DFT results

compound & case & theory & remark & r(Al–O) of the bond to the substrate prior to the kick [Å] & mean Al–F anchoring bond length, pre-kick [Å] & intragroup Al-F bond length before the kick [Å] & net Bader charge on the group before the kick [e] & q$_{Bader}$ of the kicked Al (before the kick) [e] & mean Bader charge on the bonded F neighbors before the kick [e] \\
\hline
rearranged form of amorphous Al2O3 with F, then modified (O replaced by 2 F: 1.8 per nm²) & recoil ejection of AlF from the surface, kick along the outward normal to the group AlF as a whole, which has 1 Al-O and 3 Al-F bonds to the surface and whose Al lies 1.46 Å below the highest atom, 1.11 nm² cell at 0 K & r²SCAN & a learned potential made the glass & 1.77 & 1.86 & 1.65 & 1.70 & 2.53 & -0.87 \\